Computed values

MoNbSe2S2 in P3m1, P3m1-type order, 20% pairs of dissimilar atoms by r2SCAN+D3(BJ)-ATM+SOC => electronic density of states near the Fermi level (within about 0.4 eV) 0.386 states/eV per atom
TaNbC2 in Cm, +1% uniaxial strain along [001] by PBE => electronic density of states near the Fermi level (within about 0.4 eV) 0.334 states/eV per atom
AlIn2B3As6 in P-6 by rev-vdW-DF2 (remark: doubtful) => electronic density of states near the Fermi level (within about 0.4 eV) 0.115 states/eV per atom
IrRu2TiO8 in Pmmm, in the unit cell of HfRu2IrO8 by PBE => electronic density of states near the Fermi level (within about 0.4 eV) 0.580 states/eV per atom, spin polarisation in the vicinity of the Fermi level -4.29 %, maximum site-projected spin moment 0.186 μ_B
Ga2NAs in Cm, -1% biaxial strain parallel to (001) by PBEsol => electronic density of states near the Fermi level (within about 0.4 eV) 0.095 states/eV per atom, energy relative to the unstrained structure 1.796 meV per atom, average in-plane normal stress (+ tensile, − compressive) -1.727 GPa
Mo3WTa2C6 in Cm, +1.5% axial strain in the [001] direction by PBEsol => electronic density of states near the Fermi level (within about 0.4 eV) 0.460 states/eV per atom
PdMn3N in P-4m2 by r2SCAN => electronic density of states near the Fermi level (within about 0.4 eV) 0.418 states/eV per atom, maximum site-projected spin moment 3.663 μ_B
FeTi4S8 in C2/m, external pressure of 2.5 GPa by r2SCAN => electronic density of states near the Fermi level (within about 0.4 eV) 0.439 states/eV per atom